Calculated properties

amorphous Al2O3 capped with amorphous ZrO2, Zr atom (bonded to 5 O at 2.05 to 2.14 Å; 2.5 Å from the defect's centre; 0.9 Å into the amorphous ZrO2 from the interface) at an O vacancy (charge -1; spin moment 1 μB; 1.9 Å into the amorphous ZrO2 from the interface) in a stack by r2SCAN ΔSCF on HSE06 geometries (remark: atoms' shifts narrowly missed their lab check; one small model of the interface; the mean of any spin-split line; includes a move of the unpaired electrons, which photoemission may not show) -> Zr 3d binding energy shift relative to the average inside the defect-free amorphous ZrO2 -1.91 eV
orthorhombic Hf0.5Zr0.5O2(100) on amorphous SiO2, Zr atom (bonded to 7 O at 2.10 to 2.35 Å; 3.8 Å from the defect's centre; 1.3 Å into the orthorhombic Hf0.5Zr0.5O2 from the interface) at an O vacancy with added N (charge +5; 1.4 Å into the amorphous SiO2 from the interface) in a stack by r2SCAN ΔSCF on HSE06 geometries (remark: atoms' shifts narrowly missed their lab check; one small model of the interface; the alloy is an ordered stand-in; includes a wider rearrangement of the stack; atoms move off their sites; a final state kept from drawing electrons into an empty level) -> Zr 3d core-level binding-energy shift relative to the mean line inside the defect-free orthorhombic Hf0.5Zr0.5O2 1.41 eV